DFT results

W4S7Te (Cm), -1.6% uniaxial strain along [100] by PBE+D3(BJ) → longest Te bond length in the first coordination shell 2.708 Å, average transverse strain 0.338 %
vanadium diselenide, two-dimensional (2D) nanosheet, -1% uniaxial strain along a shortest lattice vector by GGA-PBE (remark: not the ground state; doubtful) → DOS within ~0.2 eV of EF 0.511 states/eV per atom, DOS spin polarization near EF -16.24 %, maximum local spin moment 0.691 μB